CaNiBN (P4/nmm): calculated and measured properties

Lattice constant c. Calculations give 7.557 Å with DFT (PBEsol). Experiment gives 7.639 Å (tetragonal).

Superconducting temperature. Calculations give 0.7 K with anisotropic Eliashberg theory in r2SCAN and 0.3 K with isotropic Eliashberg theory in r2SCAN. Experiment gives 2.2 K (synthesized at high pressure).

Lattice constant a. Calculations give 3.481 Å with DFT (PBEsol). In the lab it is 3.536 Å (tetragonal) and 3.532 Å (tetragonal).